We ran HSE06 on Sr3NiRh2O9 (P-3m1) and found that its theoretical energy gap is 0.55 eV. When Ag2SiSe3 (P21/c) is calculated with r2SCAN+SOC (remark: The undoped crystal's own electrons and holes change the coefficient by 10 μV/K or more up to 10¹⁸ per cm³ at 900 K, and the second set's often at heavier doping and lower temperature too. Those values hang on the gap, and on giving electrons and holes the same relaxation time. r2SCAN usually makes a gap too narrow. HSE06 gives these bands a gap of 1.68 eV), the undoped Seebeck coefficient at 600 K in the density-of-states scattering model is -922 μV K⁻¹.